amorphous InGaZnO4 of low density (5.53 g/cm³), O atom (bonded to 1 In, 1 Ga and 1 Zn; 2.96 Å from the defect) at an O vacancy holding one H (charge -1; as H on metal; the missing O was bonded to 1 Ga and 2 Zn; nearest metals Zn at 1.8 Å, Zn at 2.5 Å, Ga at 2.7 Å, Zn at 3.4 Å and Ga at 3.8 Å)
functional: LAK on r2SCAN geometries
remark: such values missed their lab check; a learned potential made the glass; metals trap two of the electrons, and in HSE06 such forms are almost never as stable as charge +1
¹⁷O quadrupole coupling constant (C_Q): 3.18 MHz